MoOF4 adsorbed on OH-terminated amorphous SiO2 (4.1 OH nm⁻²) (slab cell with a surface area of 1.45 nm²) was studied in r²SCAN+rVV10 (remark: not checked against measurements; one patch of a glass that a learned potential made; the slab has a lower form), where its ΔE_ads for the molecularly adsorbed state (negative = stable) equals -1.06 eV.
Within B2GP-PLYP-D3(BJ)//ωB97X-D3(BJ), the gas-phase dissociative electron attachment e⁻ + AlMe2(NEt2) → AlMe(NEt2) + CH3⁻ (remark: not checked against measurements) is found to have a 0 K thermochemical threshold energy of 3.55 eV.
Within r²SCAN, Ge on the Ga site in ZnInGaO4 [R3m, rhombohedral] (ordered cell, defect charge +1) is found to have a Ge-O bond length (3 nearest O atoms) of 1.84 Å, a Ge–O bond-stretching force constant (3 nearest O neighbours) of 12.5 eV/Å², a distance between Ge and its 4th closest O neighbour of 1.89 Å, a Ge–O stretching force constant for the 4th nearest O atom of 8.3 eV/Å², a distance between Ge and its 5th closest O neighbour of 1.91 Å and a Ge–O stretching force constant for the 5th nearest O atom of 7.6 eV/Å².
Within r²SCAN on r²SCAN+rVV10 geometries, a surface Ru atom (bonded to 4 H and 9 Ru; 0.1 Å above the adsorbate-free surface's top heavy atom) beside intact adsorbed NH2 on Ru(0001), with a full layer of H in fcc hollows (coverage 0.99 per nm²) (remark: at best metastable, as a reacted form is lower; a bond of the surface opens) is found to have a ground-state QTAIM charge of Ru of 0.18 e and a Q_Bader of Ru (final state, incl. core-hole charge) of -0.17 e.
Within r²SCAN, trivalent Si center back-bonded to two Si atoms and one O atom near the Si(001)/SiO2 interface (1.2 Å into the Si from interface 1, total charge 0, reaction: Si• + HCl → Si-Cl + H) (remark: one path at one site in one model; the released atom ends up bonded, not free; an end point may not be fully relaxed; the path dips below its end; not checked against measurements) is found to have a relative energy of the final state (zero: separated neutral dangling bond and HCl gas molecule) of -0.64 eV.
HF on the mixed aluminum/cobalt-terminated CoAl (110) surface was studied in detailed balance with unit sticking on rev-vdW-DF2 (remark: this method missed its lab check on binding energies), where its base-10 logarithm of the desorption rate constant in s⁻¹ at 200 °C equals 11.5, its base-10 logarithm of the desorption rate constant in s⁻¹ at 300 °C equals 11.8 and its base-10 logarithm of the desorption rate constant in s⁻¹ at 400 °C equals 12.0.
An O atom (bonded to 4 In; 3.37 Å from the defect) at an O vacancy holding two H (charge +2; as one H on metal and a hydroxyl; the missing O was bonded to 3 In; nearest metals In at 2.1 Å, In at 2.1 Å, In at 2.3 Å, In at 3.4 Å and In at 3.6 Å) in amorphous In-Zn oxide (In:Zn = 5:1) was studied in HSE06 on r²SCAN geometries (remark: such values missed their lab check; a learned potential made the glass; includes a lasting rearrangement of the glass), where its NQCC C_Q for ¹⁷O equals -3.13 MHz.
Within HSE06, an Al vacancy in alpha-Al2O3 (charge 0, spin 3/2, about C3 symmetry, nucleus: O with 4 Al at 1.86 to 2.08 Å, 2.29 Å from the atom with the most spin, mean of 3 alike) (remark: the ground state is unsure) is found to have an a_iso(¹⁷O) of -11.3 MHz, an anisotropic part b of the ¹⁷O hyperfine interaction (A∥ = a_iso + 2b) of -8.25 MHz, an oxygen-17 quadrupole coupling constant (QCC) of 3.44 MHz, an electric field gradient asymmetry parameter of 0.72, an atomic spin population (Voronoi partitioning) of 0.141 electrons and a s-orbital spin population in the atom's PAW sphere of 0.005 electrons.
Within HSE06-D3//r²SCAN+rVV10, HBr adsorbed on hydroxylated rutile SnO2(110), with 4.7 terminal OH and 4.7 bridging OH per nm² (coverage 0.78 per nm², reacted: split into Br (unbound) and H (on O), 1 Br-H bond opened) (remark: not checked against measurements; depends on the slab's thickness; other products may be lower) is found to have an E_ads for reactive adsorption from the gas phase (negative if exothermic) of -1.00 eV.
Within HISS, an O-vacancy defect with H and F added, near the a-Al2O3/a-InGaZnO4 heterointerface (0.4 Å from interface 2 on the amorphous Al2O3 side) (remark: one site in one model; one charge is only metastable; includes a wider rearrangement of the stack; the same calculation in HSE06 missed its lab check) is found to have a thermodynamic transition level ε(+2/+1) relative to the valence band maximum of amorphous InGaZnO4 of 4.37 eV and a thermodynamic transition level ε(+2/0) relative to the valence band maximum of amorphous InGaZnO4 of 3.65 eV.
Within rev-vdW-DF2, a bilayer of α-In2Se3 (fourfold side up) on α-In2Se3 (fourfold side down) midway between AbBcA BaCcB and AbBcA CbAaC stacking (with -4% biaxial strain applied, stacking notation starts at the bottom, capitals mark anions) (remark: not checked against measurements; a layer's own planes slip at some shifts, so it may keep its form only by symmetry; sensitive to the choice of valence shells) is found to have a stacking energy with respect to AbBcA BaCcB of 18.33 meV per unit cell and a distance from the top atomic plane of the lower layer to the bottom atomic plane of the upper layer of 3.138 Å.
Si replacing Ni at a (111) twin boundary in NiSi (MnP-type) (with 0.88 solute atoms per square nanometre) was studied in PBEsol + Landauer transport (remark: the same calculation in r2SCAN missed its lab check on pure metals' clean boundaries; may not be converged), where its segregation-induced change in GB specific resistance equals -0.010 fΩ m², its AR equals 1.46 fΩ m², its mean electron reflection probability equals 47.5 % and its Landauer conductance per unit area equals 0.3261 ×10¹⁵ S/m².
Within scalar-relativistic PBE0, an isolated neutral Si–Kr atom pair (lowest state found, E(AB) − E(A) − E(B)) (remark: not checked against measurements) is found to have a potential energy of interaction with the atoms 1.8 Å apart of 4.710 eV, a potential energy of interaction with the atoms 2 Å apart of 2.083 eV, a potential energy of interaction with the atoms 2.2 Å apart of 0.862 eV, a potential energy of interaction with the atoms 2.4 Å apart of 0.298 eV, a potential energy of interaction with the atoms 2.6 Å apart of 0.051 eV and a potential energy of interaction with the atoms 2.8 Å apart of -0.045 eV.
Within r²SCAN+rVV10, a shorted capacitor of monoclinic (P21/c) HfO2 (001) between Si-ended CoSi2(001) electrodes (8 cation planes thick, clamped to the polar phase's lattice, twofold axis a along the polar phase's long axis, fluorite-type CoSi2 strained to fit the film, abrupt single-domain model) (remark: not checked against measurements; the electrode is strained by up to 5.6%) is found to have a magnitude of E_⊥ in the film of 0.0 MV/cm.
Within r²SCAN, a Ga atom (bonded to 4 O; 2.36 Å from the defect) at interstitial H (charge -1; as a hydroxyl; nearest metals Ga at 2.4 Å, Ga at 2.5 Å, Ga at 2.5 Å, Ga at 2.6 Å and Ga at 2.9 Å) in non-crystalline Ga2O3 (remark: such values missed their lab check; a learned potential made the glass; metals trap two of the electrons, and in HSE06 such forms are almost never as stable as charge +1) is found to have a nuclear quadrupole coupling constant C_Q of ⁷¹Ga of -12.0 MHz and a quadrupolar asymmetry parameter η_Q of 0.52.
Within r²SCAN-D4//ωB97X-D3(BJ), the gas-phase ion-pair formation e⁻ + GaH2(OtBu) → GaH2⁻ + OtBu⁺ (rearranged) + e⁻ (remark: not checked against measurements) is found to have a 0 K thermochemical threshold energy of 8.70 eV.